diffusion Monte Carlo on cohesion (with LDA's fixed nodes, against r2SCAN+rVV10) gives orthorhombic BaAlPH2 [Pnma] a correction by diffusion Monte Carlo to the cohesive energy of -0.11 eV per atom.
DFT-PBE predicts that monoclinic Rb2NaMnO4 [P2_1/m] has a density of 3.56 g/cm³, an energy above competing phases of -62 meV/atom and a cohesive energy of 4.11 eV/atom.